r²SCAN gives the (0 1 0) face of orthorhombic LiSc₂O₃ (#65) a surface energy of 1.1 J/m2.
r²SCAN gives the (010) surface of Ba3SeO6 (C2/m) a surface energy of 0.6 J/m2.
r²SCAN predicts that the (1 0 2) face of tetragonal CuMg₂GaSe₄ (#121) has a surface energy of 0.5 J/m2.
r²SCAN gives the (112̄0) face of trigonal SrMg₂F₆ (#162) a surface energy of 0.8 J/m2.
r²SCAN gives the (110) surface of MgZr8 (I4/mmm) a surface energy of 1.4 J/m2.
r²SCAN predicts that the (1 1 3) face of tetragonal Y₂CoAl₈ (#123) (no spin) has a surface energy of 1.5 J/m2.
r²SCAN predicts that the (101̄0) face of hexagonal Ta₂Fe₃Ga (#194) has a surface energy of 2.7 J/m2.
r²SCAN predicts that the (111) surface of Ta3Si2 (P4/mbm) has a surface energy of 2.3 J/m2.
r²SCAN gives the (32̄1̄2) face of rhombohedral Sr₆YAl(BO₃)₆ (#148) a surface energy of 1.0 J/m2.
r²SCAN predicts that the (1 1 1) face of cubic NbAl₃ (#221) has a surface energy of 0.9 J/m2.
r²SCAN predicts that the (0 1 0) face of orthorhombic LiGe₂N₃ (#36) has a surface energy of 1.6 J/m2.
r²SCAN gives the (1 0 0) face of monoclinic YV₃O₉ (#11) a surface energy of 0.5 J/m2.
r²SCAN gives the (1 3 0) face of orthorhombic Ti₃CSe (#63) a surface energy of 1.4 J/m2.
r²SCAN predicts that the (3 3 1) face of cubic TaMnCo₄ (#216) has a surface energy of 2.8 J/m2.
r2SCAN+rVV10 gives the (011̄8) face of CuPt-ordered GaAs₀.₅P₀.₅ a surface energy of 0.9 J/m2.
r²SCAN predicts that the (1 1 0) face of cubic YbNi₄Cd (#216) has a surface energy of 1.8 J/m2.